DFT results

crystal	space group	functional	net moment [μB/atom]
Ca3 N1 Te1	#221	r2SCAN	0.00